Simulation summary

Hf2Zr4Ni5Ru in I4mm; SevenNet-l3i5 (machine-learned potential) (remark: doubtful: the cell and its end members may not have kept one structure); energy of mixing from HfZr2Ru3 and HfZr2Ni3 in the P4/mmm structure: 6.201 meV/atom